At the DFT (r2SCAN) level, NiMnSbAs in P3m1 shows a ρ of 7.38 g/cm3, a signed distance to the hull of all other phases (positive above) of 103 meV per atom, a cohesive energy of 3.57 eV per atom and a Fermi-level density of states of 0.48 per eV per atom. According to DFT (r2SCAN), Hg$_2$PbF$_6$ in P-3m1 has a net magnetization of 0.00 μ_B/atom. At the the Bethe-Salpeter equation (on r2SCAN's bands, from G0W0's gap) level, InOCl (indium oxide chloride) in Pmmn (gap: G0W0) shows a calculated optical gap (first bright exciton, based on the G₀W₀ band gap) of 4.38 eV. At the DFT (r2SCAN) level, Li3Ca3As2N in P31m shows a mean atomic volume of 18.8 Å³ per atom. According to vdW-DF-cx, Na$_3$ON$_3$ in R-3m has a net magnetization of 0.00 μ_B/atom. At the DFT (r2SCAN) level, SnGe$_2$O$_6$ in P-31m (temperature: 300, carriers: electrons, doping: 19) shows an electron deformation potential of 13.00 eV, an ion-clamped dielectric constant passed to AMSET of 4.1, an ε$_s$ (AMSET input) of 12.2, an effective polar optical phonon energy of 72 meV and a longitudinal modulus C$_L$ as entered in AMSET of 403 GPa. According to a learned potential, harmonic, on a structure that the potential relaxed and DFT didn't, IrHfGe in Pnma (element: Ge) has a lowest zone-center optical phonon frequency (MLIP, imaginary shown as negative) of 73 cm⁻¹, a maximum phonon frequency at Γ from a machine-learned interatomic potential (no NAC) of 272 cm⁻¹, a MLIP-predicted frequency of the softest cell-doubling mode (negative for an unstable mode) of 54 cm⁻¹, a wavenumber of the largest imaginary mode from a machine-learned force field (written as negative, 0 if absent) of 0 cm⁻¹, a maximum phonon frequency (machine-learning potential) of 273 cm⁻¹ and a first moment of the normalised phonon DOS from a machine-learned potential of 152 cm⁻¹. According to DFT (r2SCAN), Pt$_2$YLiAs$_2$ in P6$_3$/mmc has a mean atomic volume of 17.5 Å³ per atom. At the r2SCAN+rVV10 level, Pb$_2$GeCl$_6$ in P2$_1$/c shows a maximum n⁷p²/(ρv) for Brillouin scattering of 1599 10⁻⁹ m² s/kg, a pressure coefficient of the mean refractive index of 64.39 10⁻³ per GPa, a maximum stress-optic coefficient of 80.17 per TPa and a max. AOFM for longitudinal acoustic waves of 258.27 10⁻¹⁵ s³/kg. According to DFT (r2SCAN), ZrTc2Ga in Fm-3m, no. 225 has a ΔH$_f$ of -0.19 eV per atom. According to r2SCAN+rVV10, Th$_2$NaSe$_4$S$_2$ in Immm has a spectral bandwidth of optical hyperbolicity of 1.86 eV, a C* (CIE L*C*h) of 11, a CIELAB lightness of 63, a redness (a*) of 4, a colour coordinate b* of 10 and a lowest plasma energy ħω_p over all polarisations of 0.10 eV. According to DFT (r2SCAN), AlNa$_3$P$_2$ in Ibam has a ΔH$_f$ of -0.66 eV per atom.